Relaxed structures from a DFT study of Re on Sn's site in SnO2 (P42/mnm)

They can include metastable forms and reference structures, such as a clean host or a free molecule. Learned potentials proposed many of the starting structures, and made any amorphous part.

A periodic cell (O80ReSn39, net moment 3 μB), relaxed in HSE06:
120
Lattice="9.5191 -4.7596 -6.4013 -4.7596 -9.5191 6.4013 -9.5191 4.7596 -6.4013" pbc="T T T"
O 0.905 -0.905 -11.227
O 1.448 -3.293 -9.605
O -1.457 -1.456 -9.6
Sn 0 0 -9.601
O -3.291 1.452 -9.604
O -3.838 -5.683 -8
O -0.926 -3.84 -8.001
O 3.836 -3.837 -8.003
Sn -2.383 -2.379 -8.001
Sn 2.377 -2.381 -8.002
O -3.841 -0.919 -8
O 0.921 -0.922 -8.001
O -5.684 0.929 -8.004
O -3.322 -8.082 -6.401
O -1.465 -6.228 -6.401
O 3.302 -6.217 -6.401
Sn -4.76 -4.76 -6.401
Sn -0.006 -4.764 -6.401
Sn 4.759 -4.758 -6.401
O -3.303 -3.301 -6.401
O 1.455 -3.304 -6.401
O 6.215 -3.3 -6.401
O -6.22 -1.455 -6.401
O -1.459 -1.458 -6.401
Sn -4.765 0.007 -6.401
Sn 0 0 -6.401
O -8.059 1.455 -6.401
O -3.301 1.46 -6.401
O -5.664 -8.614 -4.826
O -0.923 -8.602 -4.802
O 3.839 -8.598 -4.801
Sn -7.13 -7.148 -4.805
Sn -2.388 -7.15 -4.803
Sn 2.38 -7.139 -4.801
Sn 7.147 -7.129 -4.803
O -3.838 -5.683 -4.802
O 0.92 -5.681 -4.801
O 5.683 -5.677 -4.802
O -5.679 -3.837 -4.8
O -0.926 -3.84 -4.802
O 3.836 -3.837 -4.799
Sn -7.139 -2.38 -4.801
Sn -2.383 -2.379 -4.801
Sn 2.377 -2.381 -4.801
O -8.599 -0.923 -4.8
O -3.841 -0.919 -4.803
O 0.921 -0.922 -4.802
O -5.684 0.928 -4.799
Sn -7.149 2.388 -4.805
O -1.468 -10.971 -3.203
Sn 0.001 -9.521 -3.2
Sn 4.764 -9.518 -3.201
O -3.302 -8.063 -3.198
O 1.459 -8.062 -3.201
O 6.22 -8.057 -3.204
O -6.208 -6.226 -3.204
O -1.46 -6.221 -3.204
O 3.301 -6.217 -3.201
Sn -9.519 -4.762 -3.202
Sn -4.755 -4.759 -3.2
Sn -0.004 -4.761 -3.201
Sn 4.759 -4.758 -3.199
O -8.06 -3.303 -3.2
O -3.299 -3.298 -3.197
O 1.448 -3.293 -3.197
O -10.979 -1.462 -3.198
O -6.218 -1.457 -3.2
O -1.457 -1.456 -3.203
Sn -9.523 -0.001 -3.2
Sn -4.76 0.002 -3.202
Sn 0 0 -3.202
O -3.291 1.452 -3.198
Sn 2.389 -11.908 -1.597
O 0.924 -10.448 -1.603
O -5.68 -8.597 -1.6
O -0.919 -8.6 -1.599
O 3.84 -8.596 -1.602
Sn -7.136 -7.138 -1.601
Sn -2.376 -7.14 -1.6
Sn 2.38 -7.139 -1.601
O -8.595 -5.682 -1.602
O -3.833 -5.679 -1.599
O 0.92 -5.682 -1.602
O -10.442 -3.842 -1.6
O -5.68 -3.838 -1.6
O -0.921 -3.836 -1.599
Sn -11.907 -2.39 -1.598
Sn -7.139 -2.38 -1.601
Sn -2.372 -2.37 -1.598
Sn 2.37 -2.371 -1.597
O -8.599 -0.921 -1.6
O -3.836 -0.917 -1.6
O 0.905 -0.905 -1.575
O -1.459 -10.98 0
O 3.3 -10.974 0
Sn 0.005 -9.526 0
O -3.3 -8.061 0
O 1.461 -8.064 0
O -10.975 -6.22 0
O -6.214 -6.216 0
O -1.456 -6.218 0
Sn -9.518 -4.762 0
Sn -4.754 -4.756 0
Sn 0.001 -4.76 0
O -8.061 -3.302 0
O -3.294 -3.291 0
O -1.438 -1.437 0
Re 0 0 0
O 0.924 -10.448 1.603
O -5.68 -8.597 1.6
O -0.919 -8.6 1.598
Sn -7.136 -7.138 1.601
Sn -2.376 -7.14 1.6
O -8.595 -5.682 1.602
O -3.833 -5.679 1.599
O -0.921 -3.836 1.599
O -1.468 -10.971 3.203
O -3.302 -8.063 3.198
O -6.208 -6.226 3.204
O -5.664 -8.614 4.826

A periodic cell (O80ReSn39, charge +1, net moment 2 μB), relaxed in HSE06:
120
Lattice="9.5191 -4.7596 -6.4013 -4.7596 -9.5191 6.4013 -9.5191 4.7596 -6.4013" pbc="T T T"
O 0.883 -0.882 -11.314
O 1.438 -3.274 -9.621
O -1.443 -1.456 -9.61
O -3.285 1.448 -9.606
O -3.844 -5.704 -7.99
O -0.927 -3.845 -8.001
O 3.84 -3.836 -8.012
Sn -2.377 -2.381 -7.998
Sn 2.375 -2.377 -8.008
O -3.828 -0.923 -8.004
O 0.916 -0.917 -8.013
O -5.672 0.922 -8.002
O -3.378 -8.134 -6.401
O -1.486 -6.244 -6.402
O 3.302 -6.217 -6.402
Sn -4.763 -4.753 -6.4
Sn -0.003 -4.765 -6.403
Sn 4.751 -4.755 -6.402
O -3.3 -3.305 -6.402
O 1.457 -3.304 -6.408
O 6.213 -3.298 -6.401
O -6.215 -1.459 -6.401
O -1.453 -1.46 -6.401
Sn -4.751 -0.006 -6.402
Sn 0 0 -6.401
O -8.054 1.454 -6.402
O -3.297 1.458 -6.395
O -5.665 -8.615 -4.85
O -0.947 -8.603 -4.815
O 3.846 -8.597 -4.798
Sn -7.146 -7.133 -4.803
Sn -2.387 -7.135 -4.791
Sn 2.382 -7.139 -4.801
Sn 7.138 -7.134 -4.79
O -3.847 -5.695 -4.806
O 0.914 -5.685 -4.805
O 5.697 -5.674 -4.809
O -5.68 -3.839 -4.798
O -0.926 -3.845 -4.804
O 3.84 -3.838 -4.797
Sn -7.14 -2.38 -4.8
Sn -2.377 -2.382 -4.805
Sn 2.382 -2.384 -4.806
O -8.598 -0.917 -4.798
O -3.828 -0.924 -4.799
O 0.926 -0.926 -4.805
O -5.665 0.918 -4.795
Sn -7.121 2.363 -4.815
O -1.49 -10.956 -3.22
Sn -4.775 -9.503 -3.193
Sn -0.012 -9.509 -3.205
Sn 4.764 -9.524 -3.196
O -3.309 -8.07 -3.209
O 1.453 -8.059 -3.203
O 6.225 -8.063 -3.196
O -6.207 -6.231 -3.204
O -1.465 -6.217 -3.198
O 3.305 -6.218 -3.202
Sn -9.525 -4.757 -3.201
Sn -4.761 -4.759 -3.2
Sn 0.001 -4.76 -3.202
Sn 4.765 -4.762 -3.2
O -8.064 -3.301 -3.199
O -3.295 -3.303 -3.203
O 1.448 -3.288 -3.197
O -10.984 -1.456 -3.206
O -6.213 -1.46 -3.198
O -1.45 -1.449 -3.193
Sn -9.524 0.004 -3.205
Sn -4.748 -0.01 -3.197
Sn 0.016 -0.016 -3.208
O -3.27 1.437 -3.182
Sn 2.362 -11.882 -1.587
O 0.905 -10.438 -1.606
O -5.686 -8.593 -1.597
O -0.931 -8.595 -1.603
O 3.839 -8.602 -1.603
Sn -7.142 -7.135 -1.596
Sn -2.383 -7.137 -1.597
Sn 2.38 -7.14 -1.601
O -8.6 -5.681 -1.604
O -3.833 -5.674 -1.597
O 0.921 -5.68 -1.604
O -10.456 -3.845 -1.593
O -5.674 -3.834 -1.597
O -0.913 -3.824 -1.595
Sn -11.897 -2.385 -1.611
Sn -7.141 -2.38 -1.601
Sn -2.372 -2.384 -1.61
Sn 2.387 -2.386 -1.599
O -8.606 -0.923 -1.603
O -3.813 -0.916 -1.587
O 0.905 -0.904 -1.552
O -1.462 -10.977 -0.006
O 3.295 -10.973 0.001
Sn -0.008 -9.513 0
O -3.307 -8.059 0
O 1.456 -8.06 0
O -10.972 -6.221 -0.001
O -6.216 -6.215 0.006
O -1.459 -6.214 0
Sn -9.511 -4.764 0.001
Sn -4.756 -4.754 0.002
Sn 0.004 -4.766 -0.001
O -8.062 -3.302 0.001
O -3.273 -3.275 0.001
O -1.382 -1.385 0
Re 0 0 0
O 0.912 -10.441 1.601
O -5.676 -8.602 1.612
O -0.931 -8.596 1.602
Sn -7.135 -7.142 1.607
Sn -2.383 -7.138 1.596
O -8.599 -5.683 1.61
O -3.833 -5.674 1.6
O -0.915 -3.815 1.589
O -1.475 -10.967 3.205
O -3.316 -8.063 3.209
O -6.198 -6.245 3.219
O -5.642 -8.638 4.913

A periodic cell (O80ReSn39, charge +2, net moment 1 μB), relaxed in HSE06:
120
Lattice="9.5191 -4.7596 -6.4013 -4.7596 -9.5191 6.4013 -9.5191 4.7596 -6.4013" pbc="T T T"
O 0.88 -0.877 -11.321
O 1.442 -3.268 -9.619
O -1.441 -1.453 -9.622
Sn 0 0 -9.582
O -3.267 1.434 -9.622
O -3.852 -5.717 -7.987
O -0.924 -3.848 -8
O 3.846 -3.838 -8.012
Sn -2.371 -2.385 -7.993
Sn 2.385 -2.379 -8.003
O -3.818 -0.929 -8.008
O 0.923 -0.921 -8.007
O -5.655 0.912 -8.005
O -3.429 -8.184 -6.401
O -1.5 -6.251 -6.401
O 3.303 -6.218 -6.401
Sn -4.766 -4.751 -6.401
Sn 0.005 -4.761 -6.401
Sn 4.747 -4.757 -6.401
O -3.297 -3.311 -6.401
O 1.463 -3.302 -6.401
O 6.215 -3.302 -6.401
O -6.21 -1.465 -6.401
O -1.447 -1.462 -6.401
Sn -4.741 -0.019 -6.401
Sn 0 0 -6.401
O -8.052 1.459 -6.401
O -3.297 1.455 -6.401
O -5.64 -8.642 -4.92
O -0.959 -8.601 -4.819
O 3.85 -8.594 -4.801
Sn 7.124 -7.162 -4.772
Sn -7.173 -7.111 -4.812
Sn -2.365 -7.117 -4.772
Sn 2.38 -7.139 -4.8
O -3.852 -5.717 -4.815
O 0.91 -5.684 -4.801
O 5.718 -5.677 -4.819
O -5.684 -3.849 -4.798
O -0.924 -3.848 -4.802
O 3.846 -3.838 -4.791
Sn -7.139 -2.38 -4.8
Sn -2.371 -2.385 -4.81
Sn 2.385 -2.379 -4.8
O -8.595 -0.911 -4.798
O -3.818 -0.929 -4.795
O 0.923 -0.921 -4.796
O -5.655 0.912 -4.798
Sn -7.105 2.351 -4.812
O -1.492 -10.953 -3.221
Sn -0.016 -9.504 -3.204
Sn 4.753 -9.529 -3.197
O -3.319 -8.067 -3.22
O 1.45 -8.057 -3.204
O 6.224 -8.074 -3.184
O -6.202 -6.252 -3.218
O -1.465 -6.205 -3.184
O 3.31 -6.222 -3.204
Sn -4.766 -4.769 -3.205
Sn 0.006 -4.75 -3.197
Sn 4.775 -4.775 -3.204
Sn -9.535 -4.744 -3.197
O -8.069 -3.297 -3.198
O -3.295 -3.314 -3.217
O 1.442 -3.267 -3.183
O -6.209 -1.463 -3.198
O -1.441 -1.453 -3.181
O -10.984 -1.446 -3.217
Sn -9.513 0.009 -3.205
Sn -4.744 -0.015 -3.197
Sn 0 0 -3.221
O -3.267 1.434 -3.181
Sn 2.346 -11.871 -1.59
O 0.895 -10.431 -1.603
O -5.682 -8.598 -1.606
O -0.942 -8.591 -1.606
O 3.835 -8.609 -1.604
Sn -7.145 -7.14 -1.602
Sn -2.388 -7.134 -1.592
Sn 2.38 -7.139 -1.602
O -8.606 -5.681 -1.611
O -3.835 -5.671 -1.599
O 0.925 -5.67 -1.604
O -10.478 -3.842 -1.582
O -5.669 -3.835 -1.601
O -0.907 -3.802 -1.586
Sn -11.884 -2.358 -1.629
Sn -7.139 -2.38 -1.601
Sn -2.395 -2.402 -1.629
Sn 2.414 -2.408 -1.59
O -8.609 -0.925 -1.601
O -3.801 -0.918 -1.582
O 0.88 -0.877 -1.482
O -1.462 -10.974 0
O 3.292 -10.978 0
Sn -0.019 -9.5 0
O -3.313 -8.057 0
O 1.45 -8.055 0
O -10.974 -6.218 0
O -6.223 -6.217 0
O -1.463 -6.208 0
Sn -9.507 -4.763 0
Sn -4.765 -4.758 0
Sn 0.006 -4.768 0
O -8.063 -3.301 0
O -3.26 -3.268 0
O -1.331 -1.336 0
Re 0 0 0
O 0.895 -10.432 1.603
O -5.682 -8.598 1.606
O -0.942 -8.591 1.606
Sn -7.145 -7.14 1.602
Sn -2.388 -7.134 1.592
O -8.606 -5.681 1.611
O -3.835 -5.671 1.599
O -0.907 -3.802 1.586
O -1.492 -10.953 3.22
O -3.319 -8.067 3.22
O -6.202 -6.252 3.218
O -5.639 -8.642 4.92

A periodic cell (O80ReSn39, charge +3), relaxed in HSE06:
120
Lattice="9.5191 -4.7596 -6.4013 -4.7596 -9.5191 6.4013 -9.5191 4.7596 -6.4013" pbc="T T T"
O 0.938 -0.893 -11.202
O -1.505 -1.497 -9.821
O 1.427 -3.283 -9.617
O -3.301 1.411 -9.63
O -0.947 -3.791 -8.053
O -3.813 -0.969 -8.053
O -3.808 -5.634 -8.036
O 3.831 -3.861 -8.016
Sn -2.38 -2.38 -7.954
Sn 2.377 -2.372 -8.009
O 0.883 -0.935 -8.032
O -5.688 0.899 -7.988
Sn -4.682 -9.437 -6.387
O -3.265 -7.999 -6.404
O -1.444 -6.166 -6.418
O 3.333 -6.237 -6.386
Sn -4.764 -4.772 -6.406
Sn 0.014 -4.735 -6.393
Sn 4.728 -4.747 -6.417
O -3.304 -3.307 -6.406
O 1.46 -3.289 -6.406
O 6.218 -3.349 -6.373
O -6.22 -1.471 -6.406
O -1.456 -1.453 -6.406
Sn -4.774 -0.025 -6.393
O -3.316 1.406 -6.418
O -8.092 1.477 -6.386
O -5.661 -8.58 -4.801
O -0.908 -8.577 -4.801
O 3.822 -8.626 -4.801
Sn -7.138 -7.123 -4.801
Sn -2.33 -7.086 -4.801
Sn 2.363 -7.143 -4.801
Re 7.139 -7.14 -4.801
O 5.783 -5.799 -4.801
O -3.829 -5.67 -4.801
O 0.93 -5.667 -4.801
O -5.683 -3.852 -4.801
O 3.853 -3.876 -4.801
O -0.915 -3.815 -4.801
Sn -7.139 -2.397 -4.801
Sn -2.38 -2.38 -4.801
Sn 2.379 -2.363 -4.801
O -8.613 -0.884 -4.801
O -3.845 -0.945 -4.801
O 0.923 -0.907 -4.801
O -5.69 0.907 -4.801
Sn -7.123 2.384 -4.801
O 6.264 -8.022 -3.419
O -1.467 -10.974 -3.198
Sn 4.681 -9.602 -3.214
Sn 0 -9.519 -3.2
Sn -4.682 -9.436 -3.215
O 1.467 -8.065 -3.198
O -3.265 -7.999 -3.197
O -6.218 -6.235 -3.185
O -1.444 -6.166 -3.184
O 3.332 -6.236 -3.216
Sn -9.519 -4.76 -3.199
Sn -4.764 -4.772 -3.196
Sn 0.014 -4.735 -3.209
Sn 4.728 -4.747 -3.185
O -8.064 -3.291 -3.196
O -3.304 -3.306 -3.196
O 1.46 -3.289 -3.196
O -6.22 -1.471 -3.196
O -1.456 -1.453 -3.196
O -10.978 -1.411 -3.229
Sn -9.488 -0.013 -3.185
Sn -4.774 -0.025 -3.209
O -3.316 1.406 -3.184
Sn 2.345 -11.932 -1.587
O 0.913 -10.456 -1.597
O -5.712 -8.645 -1.635
O -0.913 -8.583 -1.598
O 3.876 -8.584 -1.63
Sn -7.174 -7.173 -1.613
Sn -2.346 -7.106 -1.587
Sn 2.382 -7.147 -1.608
O -8.607 -5.696 -1.603
O 0.928 -5.658 -1.614
O -3.808 -5.634 -1.566
O -10.432 -3.823 -1.603
O -5.643 -3.824 -1.57
Sn -7.137 -2.388 -1.593
Sn -2.38 -2.379 -1.648
Sn 2.377 -2.372 -1.593
Sn -11.865 -2.347 -1.613
O -8.591 -0.899 -1.586
O 0.883 -0.936 -1.57
O -0.947 -3.79 -1.549
O -3.813 -0.969 -1.549
O -1.456 -10.988 -0.004
O 3.302 -10.994 -0.016
Sn -4.756 -9.507 -0.004
Sn 0 -9.519 -0.002
O 1.456 -8.05 -0.004
O -3.302 -8.044 -0.016
O -6.254 -6.28 -0.003
O -10.987 -6.214 -0.003
O -1.459 -6.17 0.028
Sn -9.519 -4.76 -0.001
Sn -4.838 -4.843 0.014
Sn 0.031 -4.772 -0.016
O -8.052 -3.305 -0.003
O -3.255 -3.263 0.219
O -1.504 -1.498 0.218
O 0.922 -10.441 1.6
O -5.691 -8.608 1.6
O -0.922 -8.597 1.6
Sn -7.19 -7.193 1.6
Sn -2.382 -7.156 1.6
O -8.612 -5.702 1.6
O -3.858 -5.699 1.6
O -1.024 -3.72 1.6
O -1.456 -10.988 3.205
Sn -4.756 -9.507 3.205
O -3.302 -8.044 3.217
O -6.255 -6.28 3.204
O -5.711 -8.645 4.835

A periodic cell (O80ReSn39, charge +2, net moment 1 μB), relaxed in HSE06:
120
Lattice="9.5191 -4.7596 -6.4013 -4.7596 -9.5191 6.4013 -9.5191 4.7596 -6.4013" pbc="T T T"
O 0.921 -0.913 -11.203
O -1.503 -1.5 -9.722
O 1.423 -3.287 -9.617
O -3.297 1.421 -9.621
O -3.813 -5.647 -8.022
O -0.927 -3.821 -8.022
O 3.826 -3.845 -8.019
Sn -2.379 -2.38 -7.982
Sn 2.371 -2.374 -8.007
O -3.832 -0.939 -8.022
O 0.888 -0.938 -8.02
O -5.694 0.915 -7.986
Sn -4.731 -9.486 -6.391
O -3.292 -8.035 -6.405
O -1.451 -6.198 -6.408
O 3.338 -6.233 -6.388
Sn -4.759 -4.765 -6.404
Sn 0.005 -4.751 -6.393
Sn 4.738 -4.745 -6.431
O -3.3 -3.303 -6.407
O 1.468 -3.305 -6.401
O 6.222 -3.339 -6.384
O -6.227 -1.456 -6.401
O -1.459 -1.457 -6.408
Sn -4.764 -0.009 -6.393
O -3.308 1.437 -6.408
O -8.096 1.472 -6.388
O -5.681 -8.595 -4.802
O -0.915 -8.59 -4.802
O 3.839 -8.607 -4.802
Sn -7.136 -7.127 -4.802
Sn -2.36 -7.121 -4.802
Sn 2.372 -7.146 -4.802
Re 7.14 -7.14 -4.802
O 5.804 -5.809 -4.802
O -3.834 -5.677 -4.802
O 0.931 -5.677 -4.802
O 3.872 -3.88 -4.802
O -5.682 -3.844 -4.802
O -0.917 -3.827 -4.802
Sn -7.141 -2.386 -4.802
Sn -2.379 -2.38 -4.802
Sn 2.382 -2.375 -4.802
O -8.631 -0.88 -4.802
O -3.842 -0.933 -4.802
O 0.923 -0.917 -4.802
O -5.69 0.917 -4.802
Sn -7.131 2.386 -4.802
O 6.263 -8.02 -3.32
O -1.469 -10.975 -3.198
Sn 4.732 -9.554 -3.212
Sn -4.731 -9.486 -3.212
Sn 0 -9.52 -3.2
O 1.47 -8.064 -3.198
O -3.292 -8.035 -3.198
O -6.218 -6.226 -3.191
O -1.451 -6.198 -3.196
O 3.337 -6.232 -3.216
Sn -9.519 -4.76 -3.201
Sn -4.758 -4.765 -3.2
Sn 0.005 -4.752 -3.21
Sn 4.738 -4.745 -3.172
O -8.064 -3.29 -3.201
O -3.3 -3.303 -3.196
O 1.468 -3.305 -3.203
O -6.227 -1.456 -3.203
O -1.459 -1.457 -3.196
O -10.981 -1.422 -3.22
Sn -9.497 -0.015 -3.173
Sn -4.764 -0.009 -3.21
O -3.308 1.437 -3.195
Sn 2.365 -11.915 -1.598
O 0.917 -10.45 -1.598
O -5.706 -8.632 -1.621
O -0.917 -8.589 -1.598
O 3.872 -8.582 -1.619
Sn -7.154 -7.156 -1.605
Sn -2.364 -7.124 -1.597
Sn 2.39 -7.146 -1.605
O -8.602 -5.69 -1.604
O 0.934 -5.675 -1.618
O -3.813 -5.647 -1.581
O -10.436 -3.83 -1.604
O -5.647 -3.822 -1.584
O -0.927 -3.821 -1.582
Sn -11.883 -2.364 -1.605
Sn -7.13 -2.386 -1.597
Sn -2.379 -2.38 -1.621
Sn 2.371 -2.374 -1.597
O -8.585 -0.915 -1.584
O -3.832 -0.939 -1.581
O 0.888 -0.938 -1.584
O -1.454 -10.99 -0.001
O 3.301 -10.986 -0.011
Sn -4.76 -9.514 -0.002
Sn 0 -9.52 -0.002
O -3.301 -8.053 -0.011
O 1.455 -8.05 -0.001
O -10.988 -6.215 -0.004
O -6.227 -6.244 -0.004
O -1.462 -6.181 0.017
Sn -9.519 -4.76 -0.002
Sn -4.787 -4.794 0.01
Sn 0.022 -4.775 -0.03
O -8.05 -3.305 -0.004
O -3.256 -3.26 0.118
O -1.502 -1.501 0.118
O 0.922 -10.443 1.6
O -5.684 -8.602 1.599
O -0.921 -8.596 1.599
Sn -7.158 -7.159 1.6
Sn -2.382 -7.152 1.6
O -8.604 -5.689 1.6
O -3.838 -5.685 1.6
O -1.044 -3.712 1.599
O -1.455 -10.99 3.2
Sn -4.76 -9.514 3.201
O -3.301 -8.053 3.21
O -6.227 -6.244 3.203
O -5.705 -8.632 4.82

A periodic cell (O80ReSn39, charge +1, net moment 2 μB), relaxed in HSE06:
120
Lattice="9.5191 -4.7596 -6.4013 -4.7596 -9.5191 6.4013 -9.5191 4.7596 -6.4013" pbc="T T T"
O 0.906 -0.904 -11.252
O 1.448 -3.288 -9.607
O -1.45 -1.45 -9.611
Sn 0.016 -0.016 -9.595
O -3.269 1.437 -9.622
O -3.847 -5.695 -7.998
O -0.926 -3.846 -8
O 3.841 -3.839 -8.006
Sn -2.377 -2.383 -7.999
Sn 2.383 -2.385 -7.998
O -3.828 -0.925 -8.005
O 0.927 -0.927 -7.999
O -5.664 0.918 -8.009
O -3.377 -8.135 -6.402
O -1.486 -6.244 -6.402
O 3.302 -6.217 -6.401
Sn -4.763 -4.754 -6.404
Sn -0.003 -4.766 -6.4
Sn 4.752 -4.756 -6.401
O -3.3 -3.305 -6.402
O 1.457 -3.304 -6.396
O 6.213 -3.298 -6.403
O -6.215 -1.459 -6.403
O -1.453 -1.46 -6.403
Sn -4.751 -0.006 -6.402
Sn 0 0 -6.402
O -8.054 1.453 -6.401
O -3.297 1.458 -6.408
O -5.642 -8.638 -4.914
O -0.937 -8.605 -4.81
O 3.846 -8.594 -4.806
Sn -7.157 -7.122 -4.816
Sn -2.378 -7.145 -4.791
Sn 2.379 -7.139 -4.802
Sn 7.147 -7.144 -4.792
O -3.844 -5.704 -4.814
O 0.914 -5.682 -4.799
O 5.707 -5.676 -4.815
O -5.68 -3.843 -4.799
O -0.926 -3.845 -4.803
O 3.84 -3.836 -4.792
Sn -7.139 -2.38 -4.801
Sn -2.376 -2.381 -4.806
Sn 2.375 -2.377 -4.796
O -8.598 -0.92 -4.799
O -3.828 -0.923 -4.8
O 0.917 -0.917 -4.79
O -5.672 0.921 -4.802
Sn -7.132 2.373 -4.803
O -1.474 -10.968 -3.206
Sn -0.005 -9.517 -3.201
Sn 4.759 -9.519 -3.203
O -3.316 -8.064 -3.209
O 1.455 -8.061 -3.203
O 6.225 -8.062 -3.199
O -6.197 -6.246 -3.221
O -1.465 -6.216 -3.197
O 3.307 -6.22 -3.204
Sn -4.755 -4.764 -3.206
Sn -0.004 -4.755 -3.197
Sn 4.772 -4.77 -3.206
Sn -9.531 -4.749 -3.198
O -8.065 -3.3 -3.199
O -3.294 -3.303 -3.206
O 1.438 -3.274 -3.183
O -10.984 -1.457 -3.204
O -6.214 -1.459 -3.2
O -1.443 -1.456 -3.194
Sn -9.518 -0.001 -3.201
Sn -4.754 -0.003 -3.202
O -3.284 1.448 -3.197
Sn 2.373 -11.893 -1.6
O 0.913 -10.441 -1.602
O -5.675 -8.603 -1.613
O -0.931 -8.597 -1.604
O 3.839 -8.599 -1.605
Sn -7.134 -7.142 -1.608
Sn -2.382 -7.138 -1.597
Sn 2.38 -7.139 -1.602
O -8.599 -5.684 -1.611
O -3.832 -5.675 -1.601
O 0.921 -5.677 -1.604
O -10.465 -3.843 -1.588
O -5.673 -3.837 -1.605
O -0.915 -3.816 -1.59
Sn -11.906 -2.376 -1.611
Sn -7.137 -2.38 -1.602
Sn -2.381 -2.375 -1.612
Sn 2.398 -2.397 -1.588
O -8.605 -0.926 -1.598
O -3.822 -0.915 -1.594
O 0.883 -0.882 -1.49
O -1.462 -10.977 0.005
O 3.295 -10.973 -0.002
Sn -0.008 -9.514 -0.001
O -3.306 -8.059 -0.001
O 1.456 -8.06 -0.001
O -10.972 -6.222 0
O -6.216 -6.215 -0.007
O -1.459 -6.214 -0.001
Sn -9.511 -4.764 -0.002
Sn -4.756 -4.754 -0.003
Sn 0.004 -4.766 0
O -8.061 -3.302 -0.002
O -3.273 -3.275 -0.002
O -1.381 -1.385 -0.001
Re 0 0 -0.001
O 0.906 -10.438 1.605
O -5.685 -8.593 1.596
O -0.931 -8.595 1.602
Sn -7.141 -7.135 1.595
Sn -2.382 -7.137 1.596
O -8.6 -5.681 1.603
O -3.833 -5.674 1.597
O -0.912 -3.825 1.594
O -1.49 -10.957 3.219
Sn -4.775 -9.503 3.192
O -3.309 -8.07 3.208
O -6.207 -6.232 3.203
O -5.665 -8.615 4.848

A periodic cell (O80ReSn39, charge +1, net moment 2 μB), relaxed in HSE06:
120
Lattice="9.5191 -4.7596 -6.4013 -4.7596 -9.5191 6.4013 -9.5191 4.7596 -6.4013" pbc="T T T"
O 0.906 -0.904 -11.252
O 1.448 -3.288 -9.607
O -1.45 -1.45 -9.611
Sn 0.016 -0.016 -9.595
O -3.269 1.437 -9.622
O -3.847 -5.695 -7.997
O -0.926 -3.845 -8
O 3.841 -3.839 -8.006
Sn -2.377 -2.382 -7.999
Sn 2.383 -2.385 -7.998
O -3.828 -0.925 -8.005
O 0.927 -0.926 -7.999
O -5.664 0.919 -8.009
O -3.377 -8.135 -6.402
O -1.486 -6.244 -6.402
O 3.302 -6.217 -6.401
Sn -4.763 -4.754 -6.403
Sn -0.003 -4.766 -6.4
Sn 4.752 -4.756 -6.401
O -3.3 -3.305 -6.402
O 1.457 -3.304 -6.396
O 6.213 -3.298 -6.403
O -6.215 -1.459 -6.403
O -1.453 -1.46 -6.403
Sn -4.751 -0.006 -6.402
Sn 0 0 -6.402
O -8.054 1.453 -6.401
O -3.297 1.458 -6.408
O -5.642 -8.638 -4.914
O -0.937 -8.605 -4.81
O 3.846 -8.594 -4.806
Sn -7.157 -7.123 -4.816
Sn -2.378 -7.145 -4.791
Sn 2.379 -7.139 -4.802
Sn 7.147 -7.144 -4.792
O -3.844 -5.704 -4.814
O 0.914 -5.682 -4.799
O 5.706 -5.676 -4.815
O -5.68 -3.843 -4.799
O -0.927 -3.845 -4.803
O 3.84 -3.836 -4.792
Sn -7.139 -2.38 -4.801
Sn -2.376 -2.381 -4.806
Sn 2.375 -2.377 -4.796
O -8.598 -0.92 -4.798
O -3.828 -0.923 -4.8
O 0.917 -0.917 -4.79
O -5.672 0.921 -4.801
Sn -7.132 2.373 -4.804
O -1.474 -10.968 -3.206
Sn -0.005 -9.517 -3.201
Sn 4.759 -9.519 -3.203
O -3.316 -8.063 -3.209
O 1.455 -8.061 -3.203
O 6.225 -8.062 -3.199
O -6.197 -6.246 -3.221
O -1.465 -6.216 -3.197
O 3.307 -6.22 -3.204
Sn -4.755 -4.764 -3.206
Sn -0.004 -4.755 -3.197
Sn 4.772 -4.77 -3.206
Sn -9.531 -4.749 -3.198
O -8.065 -3.3 -3.199
O -3.294 -3.303 -3.206
O 1.438 -3.274 -3.183
O -10.984 -1.457 -3.204
O -6.214 -1.459 -3.2
O -1.443 -1.456 -3.194
Sn -9.518 0 -3.201
Sn -4.754 -0.003 -3.202
O -3.284 1.448 -3.197
Sn 2.373 -11.893 -1.6
O 0.913 -10.441 -1.602
O -5.675 -8.603 -1.613
O -0.931 -8.597 -1.604
O 3.839 -8.599 -1.605
Sn -7.134 -7.142 -1.608
Sn -2.382 -7.138 -1.597
Sn 2.38 -7.139 -1.602
O -8.599 -5.684 -1.611
O -3.832 -5.675 -1.601
O 0.921 -5.677 -1.604
O -10.465 -3.843 -1.588
O -5.673 -3.837 -1.605
O -0.915 -3.816 -1.59
Sn -11.906 -2.376 -1.611
Sn -7.137 -2.38 -1.602
Sn -2.381 -2.375 -1.612
Sn 2.398 -2.397 -1.588
O -8.605 -0.926 -1.598
O -3.822 -0.915 -1.594
O 0.883 -0.882 -1.49
O -1.462 -10.977 0.005
O 3.295 -10.973 -0.002
Sn -0.008 -9.514 -0.001
O -3.306 -8.059 -0.001
O 1.456 -8.06 -0.001
O -10.972 -6.222 0
O -6.216 -6.215 -0.007
O -1.459 -6.215 -0.001
Sn -9.51 -4.764 -0.002
Sn -4.756 -4.754 -0.003
Sn 0.004 -4.766 0
O -8.061 -3.302 -0.002
O -3.273 -3.276 -0.002
O -1.382 -1.385 -0.001
Re 0.001 0 -0.001
O 0.906 -10.438 1.605
O -5.685 -8.593 1.596
O -0.931 -8.595 1.602
Sn -7.141 -7.135 1.595
Sn -2.382 -7.137 1.596
O -8.6 -5.681 1.603
O -3.833 -5.674 1.597
O -0.912 -3.824 1.594
O -1.49 -10.957 3.219
Sn -4.775 -9.504 3.192
O -3.309 -8.07 3.208
O -6.207 -6.232 3.203
O -5.664 -8.615 4.848
